First-principles data

Q: What does r2SCAN+SOC give for Cu2 Si2 Y1 [I4/mmm]?
A: The average DOS within approximately ±0.2 eV of the Fermi level is 0.223 states/eV per atom.